Calculated properties

formula  symmetry  method  average electron effective mass [mₑ]
SnSc2ZnN4  I-4  TM  0.47
Cd2HgSSe2  Cmc21  r2SCAN+D3(BJ)  0.07